DFT results

Hf6C3N2O(100) slab (No. 12), 6.8 Å thick
functional: r2SCAN+rVV10
density of states within about 0.2 eV of the Fermi energy: 0.216 states/eV per atom

ScAlGe (No. 139)
functional: DFT (r2SCAN)
density of states within about 0.2 eV of the Fermi energy: 0.374 states/eV per atom

WRuNiSi3 (R3m), (11-20) surface, 5.8 Å film
functional: DFT (r2SCAN)
density of states within about 0.2 eV of the Fermi energy: 0.595 states/eV per atom

YCuPb (P63mc), (10-10) surface, 7.9 Å film
functional: HSE03
density of states within about 0.2 eV of the Fermi energy: 0.443 states/eV per atom

Ni6Ge2Si(10-10) slab (No. 189), 5.6 Å thick
functional: hybrid DFT (HSE06)
density of states within about 0.2 eV of the Fermi energy: 0.266 states/eV per atom

ScZr2N3, (10-10) film, about 11 Å thick ({211} on the underlying cubic axes), with P for the outermost N
functional: DFT (r2SCAN)
density of states within about 0.2 eV of the Fermi energy: 0.417 states/eV per atom

TaRh2(101) slab (No. 141), 7.6 Å thick
functional: optB86b-vdW
density of states within about 0.2 eV of the Fermi energy: 0.749 states/eV per atom

alpha′-Ag3In(111) slab (No. 221), 4.8 Å thick
functional: DFT (PBEsol)
remark: doubtful: the k-mesh, or the interpolation on it, may be too coarse
density of states within about 0.2 eV of the Fermi energy: 0.185 states/eV per atom

Y5RuCu4, (110)-cut slab, about 7 Å thick, with gold in place of the outermost copper
functional: hybrid DFT (HSE06)
density of states within about 0.2 eV of the Fermi energy: 0.606 states/eV per atom

Rh3CuGa4 (No. 139)
functional: vdW-DF3-opt2
density of states within about 0.2 eV of the Fermi energy: 0.319 states/eV per atom

BaPt3As(100) slab (No. 63), 12.7 Å thick
functional: HSE12s
density of states within about 0.2 eV of the Fermi energy: 0.236 states/eV per atom

YPd2Si2 (I4/mmm), (100) surface, 10.2 Å film
functional: DFT (r2SCAN)
density of states within about 0.2 eV of the Fermi energy: 0.549 states/eV per atom

WMoVSe6 (Cm), sheet, 2 layers
functional: rVV10
density of states within about 0.2 eV of the Fermi energy: 0.237 states/eV per atom
spin polarization near the Fermi level: -36.95 %
highest spin magnetic moment among all atomic sites: 0.682 μ_B

Nb4GaGe(101) slab (No. 124), 8.0 Å thick
functional: DFT (PBEsol)
density of states within about 0.2 eV of the Fermi energy: 0.866 states/eV per atom

Ti3Fe2Al(101) slab (No. 123), 8.3 Å thick
functional: DFT (PBEsol)
density of states within about 0.2 eV of the Fermi energy: 0.797 states/eV per atom

PtNiCu2Al6(010) slab (No. 8), 8.3 Å thick
functional: MS0
density of states within about 0.2 eV of the Fermi energy: 0.330 states/eV per atom

Ti2Nb5Mo (I4/mmm), (100) surface, 6.8 Å film
functional: rev-vdW-DF2
density of states within about 0.2 eV of the Fermi energy: 1.354 states/eV per atom

Au2PdSn (No. 119)
functional: hybrid DFT (HSE06)
density of states within about 0.2 eV of the Fermi energy: 0.338 states/eV per atom
mean carrier speed at the Fermi energy: 9.818 10⁵ m/s

MnCu3Al4 (P4/mmm)
functional: DFT (r2SCAN)
density of states within about 0.2 eV of the Fermi energy: 0.246 states/eV per atom
spin polarization near the Fermi level: -12.66 %
highest spin magnetic moment among all atomic sites: 3.039 μ_B

Ir3RhAl4 (No. 139)
functional: hybrid DFT (HSE06)
density of states within about 0.2 eV of the Fermi energy: 0.199 states/eV per atom

Rh2Pd3, (0001)-cut slab, approximately 11 Å thick, {111} in cubic notation
functional: DFT-LDA
density of states within about 0.2 eV of the Fermi energy: 2.303 states/eV per atom

BaCuSe2, (001)-cut slab, roughly 9 angstroms thick, using the ordered phase's crystallographic axes
functional: HISS
density of states within about 0.2 eV of the Fermi energy: 0.173 states/eV per atom

CaY2As2(101) slab (No. 127), 10.5 Å thick
functional: vdW-DF-cx
density of states within about 0.2 eV of the Fermi energy: 0.517 states/eV per atom

TaRhCoZn(110) slab (No. 216), 6.4 Å thick
functional: hybrid DFT (HSE06)
density of states within about 0.2 eV of the Fermi energy: 0.389 states/eV per atom
spin polarization near the Fermi level: 12.19 %
highest spin magnetic moment among all atomic sites: 1.679 μ_B

Co2Pt, (110)-cut slab, approximately 7 Å thick, {100} in cubic notation
functional: DFT (PBEsol)
density of states within about 0.2 eV of the Fermi energy: 1.136 states/eV per atom
spin polarization near the Fermi level: -61.41 %
highest spin magnetic moment among all atomic sites: 1.940 μ_B

Co2Pt2NiAl, (110)-cut slab, about 8 Å thick, with copper in place of the outermost aluminum
functional: hybrid DFT (HSE06)
density of states within about 0.2 eV of the Fermi energy: 0.300 states/eV per atom
spin polarization near the Fermi level: -21.76 %
highest spin magnetic moment among all atomic sites: 2.538 μ_B

dihafnium sulfide(11-20) slab (No. 194), 10.0 Å thick
functional: DFT (r2SCAN)
density of states within about 0.2 eV of the Fermi energy: 0.469 states/eV per atom

Fe2ZrSi2(100) slab (No. 139), 5.7 Å thick
functional: DFT (PBEsol)
density of states within about 0.2 eV of the Fermi energy: 1.074 states/eV per atom
spin polarization near the Fermi level: -29.67 %
highest spin magnetic moment among all atomic sites: 1.325 μ_B

ruthenium monoboride (No. 194)
functional: DFT (PBEsol)
density of states within about 0.2 eV of the Fermi energy: 0.248 states/eV per atom
mean carrier speed at the Fermi energy: 6.837 10⁵ m/s

Ni4InSn6 (I-42m), (001) surface, 14.1 Å film
functional: DFT (PBEsol)
density of states within about 0.2 eV of the Fermi energy: 0.477 states/eV per atom

Ti6PtGe2 (No. 189)
functional: DFT-LDA
density of states within about 0.2 eV of the Fermi energy: 0.982 states/eV per atom

Pd2NiSb6(10-10) slab (No. 162), 22.9 Å thick
functional: DFT (PBEsol)
density of states within about 0.2 eV of the Fermi energy: 0.499 states/eV per atom